Computed values

## sodium magnesium chloride (NaMgCl3) (space group R3c, #161)
r²SCAN+rVV10 results
magnetic moment: 0.0 μB per atom

## copper beryllium phosphide (Cu2Be3P) (space group R-3m, #166)
DFT (PBEsol) results
magnetic moment: 0.0 μB per atom

## copper nickel oxide (CuNi3O4) (space group Cmmm, #65)
r2SCAN meta-GGA results
remark: the magnetic order is undecided
magnetic moment: 0.0 μB per atom

## Mg3ScO3N (space group P4/mmm, #123)
HSE06 hybrid DFT results
magnetic moment: 0.0 μB per atom

## zirconium telluride (Zr2Te3) (space group P3m1, #156)
r²SCAN+D4 results
magnetic moment: 0.0 μB per atom

## potassium calcium zinc selenide (K4CaZnSe4) (space group I222, #23)
r2SCAN meta-GGA results
magnetic moment: 0.0 μB per atom

## intermetallic LiCuAl (space group P63/mmc, #194)
DFT (PBEsol) results
magnetic moment: 0.0 μB per atom

## GaNbTe (space group P4/nmm)
r²SCAN+rVV10 results
magnetic moment: 0.0 μB per atom

## lead tin chloride (PbSnCl4) (space group P21/m, #11)
r²SCAN+rVV10 results
magnetic moment: 0.0 μB per atom

## samarium chromium oxide (SmCrO3) (space group Pnma, #62)
r2SCAN meta-GGA results
remark: 4f moments left out
magnetic moment: 0.0 μB per atom

## barium tin telluride (Ba4SnTe5) (space group Imm2, #44)
r2SCAN meta-GGA results
magnetic moment: 0.0 μB per atom

## lithium copper phosphide (Li3Cu2P2) (space group R-3m, #166)
r2SCAN meta-GGA results
magnetic moment: 0.0 μB per atom

## KSbS2 (space group C2/c, #15)
vdW-DF-cx results
magnetic moment: 0.0 μB per atom

## intermetallic Ga6Al (space group R-3m, #166)
r²SCAN+rVV10 results
magnetic moment: 0.0 μB per atom

## zinc indium nitride (ZnInN) (space group P4/nmm, #129)
r²SCAN+rVV10 results
magnetic moment: 0.0 μB per atom

## LiFe2P2 (space group I4/mmm)
r2SCAN meta-GGA results
magnetic moment: 0.3 μB per atom

## TaSiAs (space group P4/nmm)
optB86b-vdW results
magnetic moment: 0.0 μB per atom

## La3Lu4Pd2Ag3 (space group P4/mmm)
r2SCAN meta-GGA results
magnetic moment: 0.0 μB per atom

## magnesium aluminum germanide (MgAlGe) (space group P4/nmm, #129)
DFT (PBEsol) results
magnetic moment: 0.0 μB per atom

## Ba3Ge2O4Te3 (space group R3m, #160)
r2SCAN meta-GGA results
magnetic moment: 0.0 μB per atom

## ScCu2Tl (space group Fm-3m)
r2SCAN meta-GGA results
magnetic moment: 0.0 μB per atom

## BiSbO3 (space group C2, #5)
r²SCAN+rVV10 results
magnetic moment: 0.0 μB per atom

## BiGeTe (space group P4/nmm, #129)
r2SCAN meta-GGA results
magnetic moment: 0.0 μB per atom

## SrMgAsF (space group P4/nmm, #129)
r2SCAN meta-GGA results
magnetic moment: 0.0 μB per atom